At the the study of a defect (r2SCAN+rVV10, along one configuration coordinate) level, phosphorus at the sulfur position (PS) in HgCd₂S₃ [No. 9] shows an acceptor-related photoluminescence bandwidth (room temperature) of 0.22 eV.